AlSc [Pm-3m, No. 221], iron impurity atoms dissolved, Δμ$_i$ ≤ 0 and vacancy E$_f$ ≥ 0 as the only bounds on the rich limits, no limits from other compounds
functional: optB86b-vdW on r²SCAN geometries
remark: the same calculation in r2SCAN missed its lab check; may not be converged with the cell's size; this route is in doubt
equilibrium activation energy Q for diffusion via Sc vacancies in the Sc-rich limit, measured from its lowest-energy site: 4.21 eV
Q (V_Sc mechanism, equilibrium, Al-rich, from the most stable site): 1.43 eV